DFT results

At the PBEsol level, neutral antisite Al on the Hf sublattice in Al3 Co1 Hf2 (space group P63/mmc, #194) (periodic cell with 36 atoms) shows an average outward breathing displacement of the defect's nearest neighbours of -0.014 Å and a maximum atomic displacement in the host lattice of 0.176 Å.